Li2LuCu2Te4 (space group P-3m1), gap: HSE06, wavelength: 248, period: 100, width: 30, height: 150 by r2SCAN, with independent particles → film's refractive index n at 248 nm 2.78, film's extinction coefficient k at 248 nm 2.03